{"formula": "bilayer of GaSe-type Ga2SeTe (Te-Ga-Ga-Se from the bottom) on ZrSe2 midway between AbC AccA and AbC BaaB stacking", "case": "stacking listed bottom to top, anions in uppercase, layers strained to a common in-plane lattice constant", "xc": "optB86b-vdW", "remark": "not checked against measurements; rough, as the gap is nearly or fully closed", "change in electrostatic potential from the bottom vacuum to the top vacuum [mV]": 22.8}
{"formula": "Ti diffusion along the Σ3 (111)[1-10] symmetric tilt grain boundary in fcc Rh", "xc": "RPBE", "remark": "the same calculation in r2SCAN missed its lab check", "sum of migration energy along [1-10] and any defect formation energy [eV]": 3.07, "sum of migration energy along [11-2] and any defect formation energy [eV]": 3.07, "change in diffusion activation energy from bulk to boundary (direction of lowest activation energy) [eV]": -0.39, "activation energy in the easiest direction minus the bulk value, plus the segregation energy [eV]": -0.48}